Calculated properties

## AlN, nearest-neighbor Li_{Al}–O_{N} pair, charge 0, spin 1/2, about Cs symmetry, nucleus: Al with 4 N at 1.87 to 1.89 Å, 1.89 Å from the atom with the most spin
PBEsol on HSE06 geometries results
quadrupole coupling constant C_Q(²⁷Al): 3.10 MHz
Voronoi spin population of the atom: 0.003 electrons